Q: What does DFT-HSE06 give for a neutral Ag interstitial in CsAg3Br6 (P1) (30-atom cell, from the pure elements) (remark: doubtful: it includes the strain energy of another functional's geometry)?
A: The formation energy is -0.94 eV.